| Crystal | Space group | Case | Method | Remark | Result |
|---|---|---|---|---|---|
| clean 2×1-reconstructed Si(001) surface | - | band of the symmetric stretch of H bonded to Ge and Si (one mode per cell) at the reacting site after the step Ge2H6(g) → Ge2H5* + H* (at neighbouring atoms of two dimers in one row (bare Si and bare Ge)), simulation cell of 2.4 nm² | GGA-PBEsol | the product may have lower forms | harmonic normal-mode frequency 894 1/cm |
| iridium monosilicide (IrSi) | Pnma, no. 62 | Ga_Si, Δμ_i ≤ 0 and vacancy E_f ≥ 0 as the only bounds on the rich limits, no limits from other compounds | r²SCAN | not checked against measurements | Ga impurity formation energy in the Ir-rich limit, referenced to bulk Ga -0.66 eV; Ga impurity formation energy in the Si-rich limit, referenced to bulk Ga 0.80 eV |
| a free-standing (111) film of 5 cation layers cut from cubic (fluorite, Fm-3m) CeO2 | - | with 3 HCl taken up on each face per 51 Å² cell | r2SCAN on r2SCAN+rVV10 geometries | not checked against measurements | E_surf (mean of both faces, relative to the crystal and free HCl at 0 K) -0.1 J/m^2; film energy relative to the bulk cubic (fluorite, Fm-3m) phase and free HCl molecules at 0 K -47.5 meV per cation; E_ads per HCl on the clean slab (negative if exothermic) -1.053 eV |
| osmium monosilicide (OsSi) | Pm-3m, no. 221 | freestanding 0.42-nm-thick (111)-oriented thin film, 5 atomic planes, both outermost planes Si, [10-1] transport at 300 K | r²SCAN | not checked against measurements | conductance per unit width in the ballistic limit (Fermi energy shifted by -0.2 eV) 3.24 G₀/nm; conductance per unit width in the ballistic limit (Fermi energy shifted by -0.1 eV) 3.63 G₀/nm; conductance per unit width in the ballistic limit (Fermi energy shifted by +0.1 eV) 3.94 G₀/nm; conductance per unit width in the ballistic limit (Fermi energy shifted by +0.2 eV) 3.42 G₀/nm |
| interstitially incorporated Rh in H-containing amorphous SiBCN (8% H) | - | q = -1, midgap Fermi level, mean over the most stable site in each supercell | r2SCAN+rVV10 on r2SCAN geometries | not checked against measurements; the glass is a bond-switching model; the guest binds to a flaw of the glass in some cells; the glass settled further in some cells | E_sol (ref. bulk Rh) 0.22 eV; E_sol vs. isolated Rh atom -5.57 eV |
| 180° DW on (100) in o-HfO2 (Pca21) | - | tetragonal distortion pattern preserved, polar layers offset by half a unit cell, strain perpendicular to the polar axis of 0% along a and -3% along b | LDA on r2SCAN+rVV10 geometries | not checked against measurements; the functionals may have ended in unlike forms of the wall | domain-wall energy 608.8 mJ/m² |
| amorphous In-Ga-Zn oxide (In:Ga:Zn = 3:1:2) | - | O atom (neighbours Zn at 2.05 Å (which has 4 O), In at 2.08 Å (5 O), In at 2.13 Å (5 O), Zn at 2.21 Å (4 O); 2.48 Å from the defect) at an O vacancy (charge +2; the missing O was bonded to 2 In and 1 Zn; nearest metals Zn at 2.2 Å, In at 2.3 Å, In at 2.4 Å, Zn at 2.7 Å and In at 3.0 Å) | LAK with a full core hole on r2SCAN geometries | such values missed their lab check; a learned potential made the glass; includes a lasting rearrangement of the glass | defect-induced shift of the same atom's O K-edge onset -0.12 eV; defect-induced shift of the same atom's O K-edge absorption centroid -0.13 eV |
| elementary step ZrF2(ads) + H(ads) → ZrF(ads) + HF(ads) on D023-ZrAl3(110) (Al termination) | - | - | harmonic transition-state theory on RPBE//rev-vdW-DF2 | the saddle is only one stage's, and another may be higher; DFT didn't follow the whole path | log10 of the forward rate constant in s⁻¹ at 200 °C, per site at unit coverages -9.4; log10 of the forward rate constant in s⁻¹ at 300 °C, per site at unit coverages -5.3; log10 of the forward rate constant in s⁻¹ at 400 °C, per site at unit coverages -2.4; log10 of the reverse reaction rate per site in s⁻¹ at unit coverages and 300 °C 10.2 |
| the gas-phase protolysis Mo((CH3)3CN)2Cl2 + CH3OH → Mo((CH3)3CN)2(CH3O)Cl + HCl | - | - | ωB97M-V//ωB97X-D3(BJ) | this method missed its lab check on transition metals' reaction enthalpies | enthalpy change of the reaction at 298 K 31.7 kJ/mol; reaction Gibbs energy Δ_rG at 100 °C and 1 bar 37.1 kJ/mol; reaction Gibbs energy Δ_rG at 200 °C and 1 bar 39.0 kJ/mol; reaction Gibbs energy Δ_rG at 300 °C and 1 bar 40.9 kJ/mol; reaction Gibbs energy Δ_rG at 400 °C and 1 bar 42.7 kJ/mol |
| rutile tin dioxide | P42/mnm, no. 136 | Al_Sn-Ga_Sn, charge -1, spin 1/2, about Cs symmetry, nucleus: Sn with 6 O at 2.06 to 2.09 Å, 4.75 Å from the atom with the most spin | HSE06 | the isotropic part lacks core polarization | tin-119 hyperfine tensor eigenvalue with the smallest absolute value 14.9 MHz; A(¹¹⁹Sn) principal value (middle in magnitude) 14.9 MHz; largest-magnitude principal value of the ¹¹⁹Sn hyperfine tensor 16.3 MHz |
| amorphous ternary oxide containing indium and gallium in a mole ratio of 2 to 1 | - | O atom (bonded to 2 In and 2 Ga; 3.10 Å from the defect) at an O vacancy (charge +2; the missing O was bonded to 2 In and 1 Ga; nearest metals In at 2.2 Å, In at 2.2 Å, Ga at 2.9 Å, In at 3.1 Å and Ga at 3.2 Å) | r²SCAN | such values missed their lab check; a learned potential made the glass | ¹⁷O quadrupole coupling C_Q (eQV_zz/h) 4.49 MHz; electric field gradient asymmetry parameter 0.80 |
| SiH3SiH2SiH2* dissociation to SiH3SiH2* and SiH2* on the mixed Ni/Si termination of NiSi(010) (b < a < c setting) | - | - | rev-vdW-DF2 | the barrier may be far too high, as the path may not begin at the reactant's lowest pose | d_TS(Si–Si) of the breaking bond 2.58 angstrom; magnitude of the imaginary vibrational wavenumber at the saddle point, slab kept rigid 183 1/cm; net Bader charge of the adsorbate at the transition state -0.06 e; zero-point energy correction to the forward activation energy -0.08 eV |
| dimolybdenum carbide (Mo2C) | Pbcn, no. 60 | yttrium impurity atoms dissolved, Δμ_i ≤ 0 and vacancy E_f ≥ 0 as the only bounds on the rich limits, no limits from other compounds | r²SCAN | this method missed its lab check | activation energy for Mo-vacancy-mediated diffusion at equilibrium under Mo-rich conditions, referenced to the most stable site 4.85 eV; Q (V_Mo mechanism, equilibrium, C-rich, from the most stable site) 4.60 eV |
| monoclinic zirconia | - | Y_Zr, total spin moment of 2 μB in the +1 charge state and 1 μB in the 0 charge state, with a metastable structure in the +1 charge state | DD-r2SCAN | the same atoms are lower as another defect; such values missed their lab check | vertical emission energy for radiative electron capture at charge state +1 4.05 eV |
| IGZO (InGaZnO4) | P2/m, no. 10 | Ir_Ga, Ga and Zn ordered in rows, charge 0, spin 1, about Cs symmetry, nucleus: In with 6 O at 2.16 to 2.25 Å, 3.72 Å from the atom with the most spin | r2SCAN on HSE06 geometries | - | NQCC of ¹¹⁵In 198 MHz; ∫(ρ↑ − ρ↓) dV over the atom's Voronoi cell 0.001 electrons |
| reaction Ni(iPr-amd)2(g) + Al(C2H5)3(g) → NiAl(s) + 2 CH3CH(CH3)NC(CH3)NC(CH3)CH3(g) + 3 C2H4(g) + 5/2 H2(g) | - | iPr-amd: N,N'-diisopropylacetamidinate | ωB97M-V with measured sublimation enthalpies and rev-vdW-DF2's formation energy of the solid | this method missed its lab check | enthalpy of reaction at 298 K 1.82 eV |
| antipolar orthorhombic (Pbca) Hf0.5Zr0.5O2 with Ba on 3.12% of the cation sites and compensating vacancies on 1.56% of the O sites | - | clamped to the polar phase's (111) plane at +3% biaxial strain, in its own lowest orientation, one quasi-random Zr16Hf15BaO63 cell | GGA-PBEsol | not checked against measurements | total energy relative to the ferroelectric orthorhombic (Pca2_1) film 2.4 meV per formula unit |
| SiCl3CH3 adsorbed on CoSi2(110) exposing both Co and Si atoms | - | - | detailed balance with unit sticking on rev-vdW-DF2 | this method missed its lab check on binding energies | base-10 logarithm of the desorption rate constant in s⁻¹ at 200 °C 11.7; base-10 logarithm of the desorption rate constant in s⁻¹ at 300 °C 12.4; base-10 logarithm of the desorption rate constant in s⁻¹ at 400 °C 12.8 |
| anatase (titanium dioxide) | - | Cr_Ti, charge state +2, S = 1, approximately Cs symmetry | DD-PBE0 on HSE06 geometries | a lower, rearranged state exists; the ground state is unsure | N↑ − N↓ summed over all Cr atoms 1.04 electrons; N↑ − N↓ summed over all O atoms 0.97 electrons; N↑ − N↓ summed over all Ti atoms -0.01 electrons |
| MoOCl4* → MoOCl3* + Cl* on Mo(321) already carrying 16.2 × 10¹⁴ B adatoms/cm² | - | A = 1.11 nm² | rev-vdW-DF2 | this method missed its lab check on clean surfaces' barriers; it may split as it lands; the search may have missed a lower arrangement of the layer | activation energy from the adsorbed reactant 0.00 eV |
| silanol-terminated SiO2 (α-cristobalite, (101) face) with 4.9 single ≡Si–OH sites per nm² | - | O atom (in C4H10AlO3; bonded to O and C; accepting an H bond from O) of the adsorbed product of the step O-AlEt2* + O3 → O-AlEt(CH2CH2-OOOH)* (earlier: AlEt3 monomer binds at O-H and loses Et as C2H6), coverage 0.61 × 10¹⁴ cm⁻² | PBEsol ΔSCF on r2SCAN+rVV10 geometries | not checked against measurements; the product may have lower forms; less sure, as electrons probably drifted into a level that the hole pulls down | BE(O 1s) − BE(O 1s, O bonded to O in O3 gas) -2.92 eV |
| bixbyite scandium oxide | - | N_O-N_O, charge +1, C2 symmetry, atom: one of the defect's two N, with 1 N and 3 Sc as neighbours | r²SCAN | - | highest local vibrational mode (LVM) frequency with only this atom allowed to move 817 1/cm; Einstein wavenumber along the intermediate principal axis (all other atoms fixed) 486 1/cm; lowest principal Einstein frequency of the atom with the rest of the lattice held fixed 292 1/cm |
| beta-gallium oxide | - | Ni_Ga, 1×10²⁰ defects per cm³ on octahedral gallium sites, each of charge +1, ignoring scattering by free electrons and holes | PBEsol (partly with r2SCAN force constants) + T-matrix and Boltzmann transport | the same calculation in r2SCAN missed its lab check on dopants that give free carriers; the defect's scattering is probably a little low; the change in the bonds probably reaches beyond the atoms calculated | avg. phonon-defect relaxation rate 1/τ_def (f = 1.5 THz) 0.92 ns⁻¹; avg. phonon-defect relaxation rate 1/τ_def (f = 2 THz) 3.6 ns⁻¹; avg. phonon-defect relaxation rate 1/τ_def (f = 3 THz) 11 ns⁻¹; avg. phonon-defect relaxation rate 1/τ_def (f = 4 THz) 36 ns⁻¹; avg. phonon-defect relaxation rate 1/τ_def (f = 6 THz) 74 ns⁻¹ |
| α-alumina | - | Ca_Al-Zn_Al, charge -1, spin 1/2, about C1 symmetry, nucleus: O with 2 Al at 1.84 to 1.90 Å, 1 Zn at 2.04 Å and 1 Ca at 2.12 Å, 2.2 Å from the atom with the most spin | HSE06 | - | a_iso(¹⁷O) -70.4 MHz; anisotropic ¹⁷O hyperfine coupling constant b (A∥ = a + 2b) -70.3 MHz; C_Q(¹⁷O) -7.05 MHz; asymmetry parameter η 0.59; ∫(ρ↑ − ρ↓) dV over the atom's Voronoi cell 0.427 electrons; PAW-sphere s spin population of the atom 0.012 electrons |